substitutional Cl at the O site in amorphous InGaZnO$_4$ by DD-PBE0 (remark: a learned potential made the glass; not checked against measurements; some of its traps are shallow in r2SCAN, and may ionise in a larger cell) => standard deviation of the (+1/-1) charge transition level over sites 0.42 eV